Calculated properties

- β-Ga₂O₃, (Ge_Ga + Oᵢ) complex, charge 0, spin 1/2, on the Ga site with 4 O at a mean 1.84 Å, about C1 symmetry: PBEsol on HSE06 geometries (remark: this charge is never the stable one) net spin on all the Ga atoms 0.00 electrons, net spin on all the Ge atoms 0.00 electrons, net spin on all the O atoms 1.00 electrons